Formula  Space group  Case  Functional  Remark  Result
orthorhombic CaH2F4  Fddd  neutral fluorine vacancy (VF), calculated in a cell of 28 atoms  MS0  -  total spin moment per cell 1 μ_B; largest local magnetic moment (spin contribution) 0.339 μ_B
orthorhombic ordered Cd0.2Hg0.4Zn0.4Se (100)  Imm2  8.3 Å thin film  HISS  -  calculated band gap 1.99 eV
Ti6ZnAs2  P-62m  -  PBEsol  -  lowest optical phonon frequency at Γ (imaginary shown as negative) 123.4 cm^-1
rhombohedral Na3InCl6  R3  mercury at the sodium position (HgNa) (site 3 of 3), 1-in-9 replacement  MACE-MPA-0 (machine-learned potential)  -  substitution energy 3.47 eV
tetragonal Ru2Al3  I4/mmm  cobalt at the aluminum position (CoAl) (next to 6 Al and 8 Ru), 1-in-15 replacement  r2SCAN  -  substitution energy 1.99 eV
rhombohedral MnBi2GeS6  R3  neutral sulfur vacancy (VS) (2-fold site), calculated in a cell of 30 atoms  AM05  not the ground state; doubtful: the cells may differ in a second way, such as a distortion that only some of them made, so their differences needn't come from the stated change  total spin moment per cell 13 μ_B; largest local magnetic moment (spin contribution) 4.105 μ_B
Lu3InS2O4  P1  -  MACE-MPA-0 (machine-learned potential)  doubtful: the cell and its end members may not have kept one structure  Lu3InO6–Lu3InS6 mixing energy (R-3 endmembers as reference) 120.8 meV/atom
hexagonal AuCu6In  P-6m2  neutral copper vacancy (VCu) (site 2 of 2), pure-element reservoirs, 24-atom supercell  SCAN+rVV10  doubtful: it includes the strain energy of another functional's geometry  ΔE_f 0.84 eV
Cu2ScAlS2Se2  C2  -  HSE06  -  calculated band gap 2.52 eV
trigonal ScRu3Sn2  P-3m1  -  r2SCAN  -  V/N 16.2 Å3/atom
monoclinic Zr2TiGeO8  P2  silicon at the germanium position (SiGe), 1-in-4 replacement  HSE06  -  substitution energy -2.65 eV
Ca2CdBi2  Cmc21  (100) surface, 7.1 Å film  HSE06  -  IP 4.12 eV